First-principles data

HSE06 hybrid DFT run on monoclinic aluminum niobate (AlNbO₄) in C2/c, No. 15, (010) surface, 5.0 Å thick film finished: mean distance to the nearest neighbour = 1.811 Å, distance between the film's outermost nuclei = 4.274 Å, shortest distance between two atoms = 1.729 Å
DFT (PBEsol) run on tetragonal SmAu₂Si₂ (100) surface in I4/mmm, No. 139, 4.3 Å thick film finished: mean distance to the nearest neighbour = 2.596 Å, distance between the film's outermost nuclei = 2.115 Å, shortest distance between two atoms = 2.437 Å